Calculated properties

1. hydroxylated monoclinic HfO2(-111), with 2.3 terminal OH and 2.3 bridging OH per nm², band of the symmetric Mo-F stretch of F bonded to Mo (one mode per cell) at the reacting site before the step O-MoF5* + H2O → O-MoF4(OH)* + HF (earlier: MoF6 binds at O-H and loses F as HF), 1.3 nm² cell: PBEsol (remark: such values missed their lab check in r2SCAN+rVV10; other bonds also changed, which the equation doesn't show) harmonic wavenumber 686 1/cm
2. amorphous SiO2 with 4.1 OH/nm², band of the scissor of CH2 bonded to two C (mixed with the antisymmetric deformation of CH3 bonded to C; one mode per cell) at the reacting site before the step O-H* + O-Si(nPr)Cl2* → (O)2Si(nPr)Cl* + HCl (earlier: Si(nPr)Cl3 binds at O-H and loses Cl as HCl), 1.5 nm² cell: PBEsol (remark: such values missed their lab check in r2SCAN+rVV10; one small patch, and a learned potential made the glass) harmonic wavenumber 1411 1/cm
3. otherwise H-saturated Si(110) surface, band of the bend of SiH bonded to three Si (4 modes per cell) beside the reacting site before the step PH3(g) → PH2* + H* (at two bonded surface atoms (bare Ge and bare Ge)), 1.3 nm² cell: PBEsol mean harmonic wavenumber weighted by IR intensity 590 1/cm
4. zinc-blende indium phosphide (F-43m, cubic), C–P defect pair (CP–PIn), charge -1, C3v symmetry, local vibrational mode: the 2nd highest of 6, 2-fold degenerate: PBEsol at r2SCAN's lattice harmonic vibrational frequency (64-site supercell, single k-point) 411 1/cm
5. Ge(100)-(2×1) surface made up of H–Ge–Ge–SH dimers with all SH groups on one side of the row, band of the bend of SH bonded to Ge and Hf (the higher in wavenumber of 2 such; one mode per cell) at the reacting site after the step S-H* + HfCl4 → S-HfCl3* + HCl, 1.3 nm² cell: r2SCAN+rVV10 (remark: the product may have lower forms) harmonic wavenumber 708 1/cm, harmonic freq. (deuterated, H → D) 512 1/cm
6. β-Si3N4(0001) with 6.0 NH2 and 6.0 NH per nm², band of the symmetric N-H stretch of NH2 bonded to Si (one mode per cell) at the reacting site after the step N-HfCl(NH2)2* + NH3 → N-Hf(NH2)3* + HCl (earlier: HfCl4 binds at N-H and loses Cl as HCl, then NH3 replaces the grafted group's Cl with NH2, releasing HCl (twice)), 1.5 nm² cell: PBEsol (remark: such values missed their lab check in r2SCAN+rVV10; the product may have lower forms) harmonic wavenumber 3379 1/cm
7. α-Al2O3(0001) (hydroxylated, bridging OH: 15.3 nm⁻²), band of the bend of CH bonded to two C and Ru (mixed with the C-C stretch of CH bonded to two C and Ru; the 4th highest in wavenumber of 7 such; 2 modes per cell) at the reacting site after the step Ru(chd)(CO)3 → Ru(chd)(CO)2* + CO (chd = 1,3-cyclohexadiene), 1.4 nm² cell: r2SCAN+rVV10 (remark: such values missed their lab check in r2SCAN+rVV10; the product may have lower forms) mean harmonic wavenumber weighted by IR intensity 1106 1/cm
8. amorphous InGaZnO4 with 6.9 OH/nm², band of the bend of OH bonded to Ga (the lower in wavenumber of 2 such; one mode per cell) at the reacting site before the step O-H* + WF6 → O-WF5* + HF, 1.2 nm² cell: r2SCAN+rVV10 (remark: such values missed their lab check in r2SCAN+rVV10; one small patch, and a learned potential made the glass) harmonic wavenumber 826 1/cm
9. baddeleyite (zirconium dioxide), Cl–H defect pair (Cl_O–H_i), charge -1, at a 3-fold site of O, C1 symmetry, local vibrational mode: the 3rd highest of 3: r²SCAN harmonic wavenumber 907 1/cm, harmonic vibrational frequency (72-site supercell, single k-point) 905 1/cm, harmonic frequency ω with an O atom 2.31 Å away from the defect's H labeled as ¹⁸O instead of ¹⁶O 905 1/cm
10. clean GaN(10-10) slab, band of the rock of CH3 bonded to Si (the 3rd highest in wavenumber of 3 such; one mode per cell) at the reacting site after the step SiMe3(NMe2) → SiMe3* + NMe2*, 1.0 nm² cell: rev-vdW-DF2 (remark: the product may have lower forms) harmonic wavenumber 641 1/cm